Q: What does RPBE//rev-vdW-DF2 give for the reaction Al(CH3CH(CH2)CH3)3I* + Cu* → Al(CH3CH(CH2)CH3)2I* + Cu(CH3CH(CH2)CH3)* on Al/Cu-terminated θ-CuAl2(101)?
A: The activation barrier from the separately adsorbed reactants is 0.96 eV.

Task: estimate the optB88-vdW//rev-vdW-DF2 result for the step SiH4* + Cl* → SiH3* + HCl* on Ir(111) with a preadsorbed Cl coverage of 7.8 nm⁻² (surface cell area 1.03 nm²) (remark: the same calculation in rev-vdW-DF2 missed its lab check on clean surfaces' barriers; a pose with a barely broken bond is lower; an adsorbed state may be short-lived; only a state on top of the layer, and a chemisorbed one may have been missed; it may split as it lands; the search may have missed a lower arrangement of the layer; only an estimate, as no saddle converged; the top lies below the separated reactants or products).
Answer: activation barrier from the separately adsorbed reactants -0.33 eV

Task: estimate the RPBE//rev-vdW-DF2 result for Ni(CH2CHCH2)(ad) + H(ad) → Ni(ad) + CH3CHCH2(ad) on Ni(111) (remark: the saddle is only one stage's, and another may be higher; DFT didn't follow the whole path).
Answer: activation barrier from the separately adsorbed reactants 1.15 eV

Q: What does r2SCAN+rVV10//rev-vdW-DF2 give for AlH(CH3)2Cl* + NiCl* → AlH(CH3)Cl* + Ni(CH3)Cl* on NiAl(100) (Al termination) (remark: the same calculation in rev-vdW-DF2 missed its lab check; a bond is so stretched that an adsorbate may be little more than its pieces)?
A: The activation barrier from the separately adsorbed reactants is 0.49 eV.

Task: estimate the optB88-vdW//rev-vdW-DF2 result for the reaction Rh(MeCp)(chd)* + H* → Rh(chd)* + MeCpH* on Rh(111) precovered with 10.2 H per nm² (1.57 nm² cell, MeCpH: 1-methylcyclopentadiene, chd: 1,3-cyclohexadiene) (remark: the same calculation in rev-vdW-DF2 missed its lab check on clean surfaces' barriers; the path may rise further; the barrier may be too low, as DFT didn't follow the whole path; only an estimate, as no saddle converged).
Answer: activation barrier from the separately adsorbed reactants 0.56 eV

Q: What does optB88-vdW//rev-vdW-DF2 give for the reaction AlH2* + NiCl2* → AlH2Cl* + NiCl* on Al-terminated Ni2Al3(10-11) (remark: the same calculation in rev-vdW-DF2 missed its lab check)?
A: The activation barrier from the separately adsorbed reactants is 0.69 eV.

Q: What does optB88-vdW//rev-vdW-DF2 give for the step CH3OH* + F* → CH3O* + HF* on Ru(0001) with a preadsorbed F coverage of 11.8 nm⁻² (surface cell area 1.02 nm²) (remark: the same calculation in rev-vdW-DF2 missed its lab check on clean surfaces' barriers; only an estimate, as no saddle converged)?
A: The activation barrier from the separately adsorbed reactants is 0.98 eV.

Q: What does optB88-vdW//rev-vdW-DF2 give for the reaction Ni(acac)* + H* → Ni* + Hacac* on Ni/Si-terminated NiSi(010) (axes b < a < c) (Hacac: acetylacetone (enol), acac: acetylacetonate) (remark: the same calculation in rev-vdW-DF2 missed its lab check; the saddle is only one stage's, and another may be higher; DFT didn't follow the whole path)?
A: The activation barrier from the separately adsorbed reactants is 1.30 eV.

Task: estimate the RPBE//rev-vdW-DF2 result for the reaction SiCH3* + H* → CH4* + Si* on Si-terminated HfSi(210) (axes b < c < a) (remark: a lower path, on which other bonds change too, may exist).
Answer: activation barrier from the separately adsorbed reactants 1.83 eV

Q: What does optB88-vdW//rev-vdW-DF2 give for the reaction Al(CH3)3* + RuF5* → Al(CH3)3F* + RuF4* on the Al/Ru-terminated RuAl(110) surface (remark: the same calculation in rev-vdW-DF2 missed its lab check; only an estimate, as no saddle converged)?
A: The activation barrier from the separately adsorbed reactants is 0.89 eV.

Q: What does RPBE//rev-vdW-DF2 give for the reaction ZrCpCl3* + Al(CH3)3* → Al(CH3)3Cl* + ZrCpCl2* on Al-terminated D023-ZrAl3(110) (remark: only an estimate, as no saddle converged)?
A: The activation barrier from the separately adsorbed reactants is 0.76 eV.

Q: What does r2SCAN+rVV10//rev-vdW-DF2 give for the reaction MoCp(CO)2(NO)* + O* → Mo(cyclo[CCHCHCHCH])(CO)2(NO)* + OH* on Mo(321) precovered with 10.8 O per nm² (surface cell area 1.67 nm²) (remark: the same calculation in rev-vdW-DF2 missed its lab check on clean surfaces' barriers)?
A: The activation barrier from the separately adsorbed reactants is 2.96 eV.

Q: What does rev-vdW-DF2 give for the reaction SiH4* + Cl* → SiH3* + HCl* on Si-terminated TaSi2(10-12) precovered with 9.2 Cl per nm² (1.53 nm² cell) (remark: this method missed its lab check on clean surfaces' barriers; the surface itself rearranges; an adsorbed state may be short-lived; the layer rearranges into a higher form than its reference, and a lower one may exist; the layer has a lower arrangement that the search missed; the barrier may be too high, as the path starts above the reactants' lowest state; may include a further rebuilding of the surface; the layer is metastable; only an estimate, as no saddle converged)?
A: The activation barrier from the separately adsorbed reactants is 3.61 eV.

Q: What does optB88-vdW//rev-vdW-DF2 give for the surface reaction ZrF4* + SiH3* → ZrF3* + SiH3F* on the Si-terminated ZrSi2(021) surface (axes c < a < b) (remark: the same calculation in rev-vdW-DF2 missed its lab check; the saddle is only one stage's, and another may be higher; DFT didn't follow the whole path)?
A: The activation barrier from the separately adsorbed reactants is 1.40 eV.

Q: What does r2SCAN+rVV10//rev-vdW-DF2 give for the reaction Al(CH3)3Cl* + TiCl3* → Al(CH3)2Cl* + Ti(CH3)Cl3* on Al-terminated Al3Ti(110) (remark: the same calculation in rev-vdW-DF2 missed its lab check; may include the slab's own magnetism; the path's real top is probably higher; only an estimate, as no saddle converged)?
A: The activation barrier from the separately adsorbed reactants is 0.11 eV.

Q: What does rev-vdW-DF2 give for the surface reaction Pt(CH2CHCH2)2(ads) + O(ads) → Pt(CH2CHCH2)(ads) + CH2CH(CH2)O(ads) on Pt(111) (remark: this method missed its lab check; a much lower path may exist; only an estimate, as no saddle converged)?
A: The activation barrier from the separately adsorbed reactants is 2.33 eV.